Calculated properties

Calculations on Na2Ti3O7-type Li2Ti3O7 (300 K) with DFT (r2SCAN) yield a median speed (heat carriers along the worst direction) of 1.9 km/s and a median lifetime (heat carriers along the worst direction) of 5.3 ps.
With DFT (r2SCAN), we obtain for SrPdTeO6 (space group P312, No. 149) (600 K) a median speed (heat carriers along the best direction) of 2.2 km/s and a median lifetime (heat carriers along the best direction) of 5.6 ps.
With r2SCAN+U, we obtain for Ag2NiRhF8 (space group P2/m, No. 10) (300 K) a median speed (heat carriers along the worst direction) of 2.1 km/s and a median lifetime (heat carriers along the worst direction) of 3.0 ps.
With r2SCAN+rVV10, we obtain for NiGa2Se4 (space group P-3m1, No. 164) (600 K) a median speed (heat carriers along the best direction) of 1.8 km/s and a median lifetime (heat carriers along the best direction) of 9.5 ps.
Calculations on MoO2F2 (space group Cmcm, No. 63) (300 K) with r2SCAN+rVV10 yield a median speed (heat carriers along the best direction) of 2.3 km/s and a median lifetime (heat carriers along the best direction) of 1.8 ps.
With DFT (r2SCAN), we obtain for Tb2Ti2O5S2 (space group I4/mmm, No. 139) (600 K) a median speed (heat carriers along the worst direction) of 2.9 km/s and a median lifetime (heat carriers along the worst direction) of 20 ps.
Calculations on B19 VPt (600 K) with DFT (r2SCAN) yield a median speed (heat carriers along the best direction) of 2.1 km/s and a median lifetime (heat carriers along the best direction) of 5.7 ps.
Calculations on Na2Cr2TiS6 (space group C2/m, No. 12) (600 K) with DFT (r2SCAN) yield a median speed (heat carriers along the best direction) of 2.7 km/s and a median lifetime (heat carriers along the best direction) of 2.3 ps.